{"formula": "orthorhombic Bi1 Mo1 O4", "sg": "Cmcm", "case": "(102) surface plane, terminated by O (out of Bi1 Mo1 O4), with BiMoO3 (out of Bi1 Mo1 O4) and Bi1 Mo1 O4 beneath", "xc": "r2SCAN", "outward shift δz of outer O atoms with respect to mid-slab [Å]": 0.44}
{"formula": "4H-ZnS", "case": "(21-30) surface plane, ZnS-terminated, with Zn2S2 beneath", "xc": "r2SCAN", "outward shift δz of outer Zn atoms with respect to mid-slab [Å]": -0.51, "outward shift δz of outer S atoms with respect to mid-slab [Å]": 0.10}
{"formula": "hexagonal Ge3 Hf5", "sg": "P63/mcm", "case": "(10-10) surface plane, Ge-terminated, with Hf beneath", "xc": "r2SCAN", "outward shift δz of outer Ge atoms with respect to mid-slab [Å]": 0.03}
{"formula": "tetragonal ordered ZnSe0.2S0.8", "sg": "I-4m2", "case": "(100) surface plane, Zn5SeS4-terminated, with Zn5SeS4 beneath", "xc": "r2SCAN", "outward shift δz of outer S atoms with respect to mid-slab [Å]": 0.09, "outward shift δz of outer Se atoms with respect to mid-slab [Å]": 0.28}
{"formula": "TmRh3B", "sg": "Pm-3m", "case": "(110) surface, ending in half a plane of Rh over TmRhB", "xc": "r2SCAN", "outward shift δz of outer Rh atoms with respect to mid-slab [Å]": -0.20}
{"formula": "Y2RhSi2", "sg": "C2/m", "case": "(001) surface, ending in Y over Si", "xc": "r2SCAN", "outward shift δz of outer Y atoms with respect to mid-slab [Å]": -0.02}
{"formula": "triclinic C18H36La2O18S6", "sg": "P-1", "case": "(01-1) surface plane, terminated by H (out of CH2), with O, H (out of H2S), half a plane of H, HS (out of H2S), CH (out of CH2) and CO beneath", "xc": "r2SCAN+rVV10", "outward shift δz of outer H atoms with respect to mid-slab [Å]": 0.06}
{"formula": "monoclinic La1 Ni4 Y2 Zn2", "sg": "C2/m", "case": "(20-1) surface plane, terminated by half a plane of La, with Y beneath", "xc": "r2SCAN", "outward shift δz of outer La atoms with respect to mid-slab [Å]": -0.22}
{"formula": "orthorhombic Al1 Nd2 Ni2", "sg": "Immm", "case": "(101) surface plane, terminated by half a plane of Ni, with Nd beneath", "xc": "r2SCAN", "outward shift δz of outer Ni atoms with respect to mid-slab [Å]": -0.38}
{"formula": "rhombohedral Nb1 O12 Sc6", "sg": "R-3", "case": "(14-50) surface plane, O-terminated, with Sc6NbO10 beneath", "xc": "r2SCAN", "outward shift δz of outer O atoms with respect to mid-slab [Å]": -0.17}
{"formula": "hexagonal Co1 Na6 S4", "sg": "P63mc", "case": "(10-10) surface plane, Na-terminated, with 2 Na beneath", "xc": "r2SCAN", "outward shift δz of outer Na atoms with respect to mid-slab [Å]": -0.24}
{"formula": "orthorhombic Fe1 P1 Zr1", "sg": "Pnma", "case": "(101) surface plane, ZrP-terminated, with Zr beneath", "xc": "r2SCAN", "outward shift δz of outer Zr atoms with respect to mid-slab [Å]": -0.12, "outward shift δz of outer P atoms with respect to mid-slab [Å]": 0.06}